Calculated properties

Within harmonic transition-state theory on r2SCAN+rVV10//rev-vdW-DF2, the reaction acac* → CH$_3$C(O)CHC(CH$_2$)O* + H* on Al/Sc-terminated Al$_3$Sc(111) (acac: acetylacetonate) (remark: the same calculation in rev-vdW-DF2 missed its lab check on barriers) is found to have a log10 k$_f$(200 °C) in s⁻¹ of 5.7, a log10 k$_f$(300 °C) in s⁻¹ of 6.9, a log10 k$_f$(400 °C) in s⁻¹ of 7.7 and a 300 °C reverse rate constant per site at unit coverages, log10(k/s⁻¹) of 4.8.
Within harmonic transition-state theory on rev-vdW-DF2, the reaction CH3* → CH2* + H* on Si-terminated PtSi(011) (axes b < a < c) (remark: this method missed its lab check on barriers) is found to have a log10 k$_f$(200 °C) in s⁻¹ of -6.5, a log10 k$_f$(300 °C) in s⁻¹ of -3.2, a log10 k$_f$(400 °C) in s⁻¹ of -0.9 and a 300 °C reverse rate constant per site at unit coverages, log10(k/s⁻¹) of 4.3.
Within LAK on r2SCAN geometries, a 3C-SiC crystal (F-43m) with 1.8×10²¹ boron atoms per cubic centimeter incorporated on 3.7% of its silicon sites (regularly spaced neutral dopants, constrained to the pristine r2SCAN cell, no SO coupling) (remark: the same calculation in HSE06 missed its lab check) is found to have an optical effective mass of holes m*$_{opt}$ of 0.718 mₑ and a plasma energy E$_p$ without background dielectric screening of 1.86 eV.
an adlayer of atomic C on Al-terminated NiAl(100) (1.0 nm² cell) was studied in r2SCAN+rVV10//rev-vdW-DF2 (remark: not checked against measurements; the surface itself rearranges), where its average formation energy per adsorbate with respect to CH$_4$ and H$_2$ gases, 9.0 adsorbates/nm² equals 1.82 eV.